Q: What does EAM (force field) give for body-centered cubic ruthenium metal (4 GPa)?
A: The enthalpy difference with respect to the hcp phase is 212.1 meV per atom.

Q: What does MEAM (force field) give for Y (yttrium) (space group Fm-3m) (6 GPa)?
A: The enthalpy difference with respect to the hcp phase is 49.55 meV per atom.